Calculated properties

1. RbBSe2 in C2/c, no. 15: r2SCAN+rVV10 pressure dependence of the mean index of refraction d⟨n⟩/dP 44.73 10⁻³ per GPa, stress-optical constant C_max 37.6 per TPa, largest longitudinal-mode acousto-optic figure of merit 91.08 10⁻¹⁵ s³/kg, highest value of the Brillouin figure n⁷p²/(ρv) 1093.4 10⁻⁹ m² s/kg